Computed values

[PET-OMat-S (machine-learned potential)] hexagonal SnLu4C2As (space group P-6m2): bulk modulus B = 87 GPa
[PET-OMat-S (machine-learned potential)] orthorhombic Zn3Ag3Pd2CoSc3 (space group Imm2): bulk modulus B = 99 GPa
[PET-OMat-S (machine-learned potential)] CuZnBi (space group F-43m): bulk modulus B = 54 GPa
[SOGGA] TiPtRu2 (space group P4/mmm): bulk modulus B = 287 GPa
[DFT-PBEsol] orthorhombic AuHf2B2 (space group Cmmm): bulk modulus B = 189 GPa
[PET-OMat-S (machine-learned potential)] orthorhombic Ni2Ti2Si (space group Immm): bulk modulus B = 163 GPa
[MACE-MPA-0 (machine-learned potential)] Ni9Cu2Ag (space group C2/m): bulk modulus B = 182 GPa
[DFT-PBEsol] tetragonal ZnPt2Sc (space group I4/mmm): bulk modulus B = 179 GPa
[DFT-PBEsol] hexagonal SnAgTi (space group P63/mmc): bulk modulus B = 115 GPa
[DFT-PBEsol] monoclinic ZnMgCs2STe2 (space group Cm): bulk modulus B = 20 GPa
[PET-OMAD-S (machine-learned potential)] orthorhombic AuNb2B2 (space group Cmmm): bulk modulus B = 203 GPa
[MACE-MPA-0 (machine-learned potential)] YTiIr2Al (space group I-4m2): bulk modulus B = 137 GPa
[PET-OMat-S (machine-learned potential)] MnPd5 (space group P-62m) (remark: not the ground state): bulk modulus B = 154 GPa
[SevenNet-l3i5 (machine-learned potential)] PbSiGe6 (space group I-4): bulk modulus B = 57 GPa
[DFT-PBEsol] tetragonal Cu2YLaO2Te2 (space group P4mm): bulk modulus B = 79 GPa
[DFT-PBEsol] orthorhombic NbTiGe4 (space group F222): bulk modulus B = 140 GPa
[DFT-PBEsol] rhombohedral TaAu3SSe3 (space group R3m): bulk modulus B = 37 GPa
[DFT-r2SCAN] tetragonal PdMo8 (space group I4/mmm): bulk modulus B = 253 GPa
[AM05] tetragonal InWHf2 (space group P4/mmm): bulk modulus B = 142 GPa
[DFT-PBEsol] Ba3SrZn2As2Sb2 (space group Pm): bulk modulus B = 28 GPa
[PET-MAD-S 1.6 (machine-learned potential)] cubic Rh7Ti (space group Fm-3m): bulk modulus B = 232 GPa
[PET-OMAD-S (machine-learned potential)] rhombohedral Ba2NCl (space group R-3m): bulk modulus B = 40 GPa
[MACE-MPA-0 (machine-learned potential)] Sr2FeO2F2 (space group I4/mmm): bulk modulus B = 80 GPa
[DFT-HSE06] cubic W2VNb (space group Fm-3m): bulk modulus B = 258 GPa
[DFT-PBEsol] trigonal Ti2HfBa3O9 (space group P-3m1): bulk modulus B = 176 GPa
[DFT-PBEsol] tetragonal NiRuBaAs2 (space group I-4m2): bulk modulus B = 83 GPa
[DFT-PBEsol] triclinic SnHgAg2S2TeSe (space group P1): bulk modulus B = 50 GPa
[MACE-MPA-0 (machine-learned potential)] BaRhGa3 (space group I4mm): bulk modulus B = 46 GPa
[DFT-PBEsol] rhombohedral ordered Mg0.25Hg0.5Zn0.25S (space group R3m): bulk modulus B = 62 GPa
[DFT-r2SCAN] monoclinic Pt3PdTe4 (space group C2/m): bulk modulus B = 122 GPa
[DFT-PBEsol] monoclinic GaB3N4 (space group Cm): bulk modulus B = 303 GPa
[DFT-r2SCAN] MgYPt4 (space group F-43m): bulk modulus B = 178 GPa